Task: estimate the DFT (LDA) result for C_N in MAX-phase Zr₂InN (1/8 substitution).
Answer: density of states within about 0.4 eV of the Fermi level 0.400 states/eV per atom

Q: What does DFT (PBEsol) give for monoclinic Zr₃TaPt₂Ge₄ (Cm)?
A: The density of states within about 0.4 eV of the Fermi level is 0.500 states/eV per atom, the shear modulus (Hill average) is 53.21 GPa, the Young's modulus (Hill average) is 144.5 GPa, the highest zone-centre vibration of the computed cell is 271.1 cm⁻¹, the Poisson's ratio (Hill average) is 0.358 and the longitudinal speed of sound in a polycrystal is 4.693 km/s.

Q: What does DFT (LDA) give for Sc_Ti in cubic TiMo₃ (Fm3̄m) (1/8 substitution)?
A: The density of states within about 0.4 eV of the Fermi level is 0.840 states/eV per atom.

Q: What does optPBE-vdW give for Sc_Zr (6-fold site) in monoclinic Zr₁₀FeSb₅ (C2) (1/20 substitution)?
A: The density of states within about 0.4 eV of the Fermi level is 0.853 states/eV per atom, the spin polarisation near the Fermi level is 0.90 % and the largest spin moment on one atom is 1.518 μB.

Q: What does DFT (LDA) give for neutral Nᵢ in hexagonal Ti₄InSbN₂ (P6̄m2) (32-atom supercell)?
A: The density of states within about 0.4 eV of the Fermi level is 0.552 states/eV per atom.

Q: What does DFT (r2SCAN) give for W_Ta in tetragonal Ta₄AlSi (P4/mcc) (1/16 substitution)?
A: The density of states within about 0.4 eV of the Fermi level is 0.558 states/eV per atom.

Task: estimate the r2SCAN+SOC result for Pd substituting for Pt (site 2 of 3) in Pt5Cu3 (R-3m) (5% Pd).
Answer: density of states within about 0.4 eV of the Fermi level 0.685 states/eV per atom

Task: estimate the HSE03 result for Rb_Ba (next to 2 Ag and 10 Ga) in orthorhombic Ba₂AgGa₃ (Fmmm) (1/8 substitution).
Answer: density of states within about 0.4 eV of the Fermi level 0.610 states/eV per atom

Q: What does MGGAC give for ZrNbSb (I4/mmm)?
A: The density of states within about 0.4 eV of the Fermi level is 0.495 states/eV per atom.

Q: What does DFT (PBEsol) give for hexagonal Ba₂Ga₃Si (P6̄m2)?
A: The density of states within about 0.4 eV of the Fermi level is 0.594 states/eV per atom.

Q: What does BEEF-vdW give for rhombohedral Al₄Hf₂NbC₆ (R3̄m)?
A: The density of states within about 0.4 eV of the Fermi level is 0.188 states/eV per atom.

Q: What does DFT (LDA) give for Sb_Bi in rhombohedral Sr₃BiO₆ (R3̄) (1/4 substitution)?
A: The density of states within about 0.4 eV of the Fermi level is 0.983 states/eV per atom.

Task: estimate the hybrid DFT (HSE06) result for Fe substituting for Rh (next to 12 Rh) in TaRh7 (Fm-3m) (1 in 28) (remark: doubtful: the cells may be in different spin or electronic states, so their differences needn't come from the stated change).
Answer: density of states within about 0.4 eV of the Fermi level 0.600 states/eV per atom

Q: What does AM05 give for Hg_Ga in hexagonal ScAuGa (P6̄m2) (1/12 substitution)?
A: The density of states within about 0.4 eV of the Fermi level is 0.521 states/eV per atom.

Q: What does HSE12s give for TaIr2Cu (P4/mmm)?
A: The density of states within about 0.4 eV of the Fermi level is 0.165 states/eV per atom.

Task: estimate the HISS result for Bi_Cr in cubic Laves phase NbCr₂ (1/16 substitution).
Answer: density of states within about 0.4 eV of the Fermi level 0.531 states/eV per atom

Q: What does MS1 give for MgScCu4 (F-43m)?
A: The density of states within about 0.4 eV of the Fermi level is 0.484 states/eV per atom.

Q: What does DFT (r2SCAN) give for neutral V_Sr (16-fold site) in monoclinic Sr₃Au₉Ag₂ (C2/m) (28-atom supercell)?
A: The density of states within about 0.4 eV of the Fermi level is 0.280 states/eV per atom.

Q: What does DFT (r2SCAN) give for Hf_Ca in orthorhombic CaAg₂ (Imma) (1/8 substitution)?
A: The density of states within about 0.4 eV of the Fermi level is 0.492 states/eV per atom.

Q: What does BLYP give for SrCuSi2 (P21/m)?
A: The density of states within about 0.4 eV of the Fermi level is 0.334 states/eV per atom.

Q: What does hybrid DFT (HSE06) give for tetragonal V₂Al (I4/mmm)?
A: The density of states within about 0.4 eV of the Fermi level is 0.573 states/eV per atom.

Task: estimate the HSE12 result for neutral Co_Rh in hexagonal TaMoRh₃Co₃ (P6̄m2) (24-atom supercell).
Answer: density of states within about 0.4 eV of the Fermi level 0.314 states/eV per atom, spin polarisation near the Fermi level -11.48 % and largest spin moment on one atom 2.025 μB

Task: estimate the MS2 result for a neutral Au vacancy (7-fold site) in BaCa2Au2 (Cmc21) (30-atom cell).
Answer: density of states within about 0.4 eV of the Fermi level 0.715 states/eV per atom

Task: estimate the r2SCAN+rVV10 result for Li substituting for Ta in TaSi2 (P3212) (1 in 9).
Answer: density of states within about 0.4 eV of the Fermi level 0.257 states/eV per atom

Task: estimate the DFT (PBEsol) result for neutral V_Ge (4-fold site) in tetragonal La₂HfRh₄Ge₃ (P4̄m2) (30-atom supercell).
Answer: density of states within about 0.4 eV of the Fermi level 0.558 states/eV per atom

Task: estimate the DFT (PBEsol) result for a neutral Ba vacancy (site 3 of 3) in KBa3Nb4O12 (P4/mmm) (40-atom cell).
Answer: density of states within about 0.4 eV of the Fermi level 0.183 states/eV per atom

Q: What does hybrid DFT (HSE06) give for O_F in triclinic PdNF (P1̄) (1/12 substitution)?
A: The density of states within about 0.4 eV of the Fermi level is 0.144 states/eV per atom.

Q: What does DFT (r2SCAN) give for neutral V_Sn (site 3 of 4) in tetragonal Ba₂Ga₃Sn₅ (P4̄m2) (30-atom supercell)?
A: The density of states within about 0.4 eV of the Fermi level is 0.404 states/eV per atom.

Task: estimate the HSEsol result for W_Sc in monoclinic ScTe₂ (C2/m) (1/10 substitution).
Answer: density of states within about 0.4 eV of the Fermi level 0.255 states/eV per atom

Task: estimate the optB88-vdW result for rhombohedral BaCa₂Mg₂Sn₂ (R3̄m).
Answer: density of states within about 0.4 eV of the Fermi level 0.253 states/eV per atom

Task: estimate the WC result for tetragonal RhNiAl₂ (P4/mmm).
Answer: density of states within about 0.4 eV of the Fermi level 0.464 states/eV per atom

Q: What does r2SCAN+rVV10 give for trigonal TaCrP (P31m)?
A: The density of states within about 0.4 eV of the Fermi level is 0.654 states/eV per atom.